Simulation summary

When niobium monophosphide (I4₁md, #109) is calculated with AM05, the cell volume per atom is 15.5 Å³/atom.
When caesium silver antimony chloride double perovskite (biaxial ε∥ = +1.2%, (111) plane) is calculated with r2SCAN meta-GGA, the mh* (harmonic average over directions) is 0.415 m₀, the E_strain is 0.890 meV/atom and the average in-plane stress (tensile positive) is 0.468 GPa.